Computed values

At the r2SCAN level, diffusion of the pair of substitutional Cl and a vacancy on Si sites along the Σ11 (113)[1-10] symmetric tilt grain boundary in fluorite CoSi2 (remark: not checked against measurements; a lower path may exist) shows a [1-10] migration barrier of 2.46 eV, a [33-2] migration barrier of 2.53 eV, an excess migration barrier over bulk for the easiest direction of 0.52 eV and a migration barrier in the easiest direction minus the bulk's, plus the segregation energy of -1.79 eV.